Computed values

Al4GaP2As3 [I-4m2] | PET-MAD-S 1.6 (machine-learned potential) | C44 55.89 GPa | Poisson's ratio from the Hill-averaged bulk and shear moduli 0.250 | H_V (empirical estimate) 6.495 GPa | longitudinal wave speed c_L in a polycrystal 6.051 km s⁻¹ | polycrystalline shear wave velocity 3.494 km s⁻¹ | Debye temperature from elastic wave velocities 412.9 K
Ca2Cu2PAs [P-6m2] | PBEsol+D3 | D(E) averaged from about 0.4 eV below to about 0.4 eV above E_F 0.226 states/eV per atom
VCrRbCl6, thin (11-20)-oriented layer, thickness ≈ 9 Å, F substituted for the outermost Cl | r²SCAN | maximum spin magnetic moment on a single atom 2.944 μ_B
AlIn2P3 [C2], Ru incorporated on the In sublattice (Ru_{In}) (site 2 of 3), 1-in-16 replacement | LDA (remark: doubtful) | M_tot per cell 0.499 μ_B | maximum spin magnetic moment on a single atom 0.242 μ_B
InSbSSe2 [P3m1], free-standing 2D crystal, 3-layer slab | rVV10 (remark: doubtful) | E_vac − E_VBM 4.78 eV
Ag3Pt2 [P2/m], neutral Ag-site vacancy (V_{Ag}) (site 2 of 3), 30-atom supercell | PBEsol | D(E) averaged from about 0.4 eV below to about 0.4 eV above E_F 0.530 states/eV per atom
(010)-oriented Y6C2NTe3 surface [C2/m], 5.6 Å thick layer | SOGGA (remark: doubtful: it includes the strain energy of another functional's geometry) | surface energy 1.50 J m-2
In2Sc4O [I4/mmm], neutral Sc on the In site (Sc_{In}), 35-atom supercell | HSE06 | D(E) averaged from about 0.4 eV below to about 0.4 eV above E_F 0.393 states/eV per atom
(010)-oriented Ir5Ti6 surface [Cmmm], 12.7 Å thick layer | PBEsol | work function 4.43 eV
(001)-oriented pyroxene-type FeGeO3 surface, 10.0 Å thick layer | HSE12 | maximum spin magnetic moment on a single atom 3.600 μ_B
ZnCoMn2, thin (110)-oriented layer, thickness t ≈ 8 Å | PBEsol (remark: doubtful) | net magnetic moment μ 0.90 μB/atom
(11-20)-oriented GaInTe surface [P3m1], 10.4 Å thick layer | PBEsol | work function 4.05 eV
Ni3Zr2Hf2As8 [P-4m2], Si incorporated on the As sublattice (Si_{As}) (site 3 of 4), with 6.25% silicon | r²SCAN | unit-cell parameter a 3.810 Å | cell length c 17.39 Å | average of the 2 shortest interatomic distances from the doping site 2.192 Å | change in cell volume per atom -0.267 %
LaKGeSe4 [P21], neutral Ge on the Se site (Ge_{Se}) (site 1 of 4), 28-atom supercell | TASK | M_tot per cell 2 μ_B | maximum spin magnetic moment on a single atom 0.672 μ_B
Ga5Au2 [C2/c] | PBEsol | calculated energy gap 0.00 eV
(100)-oriented ZnScMg2 surface [I4/mmm], 9.0 Å thick layer | PBEsol | surface energy 1.14 J m-2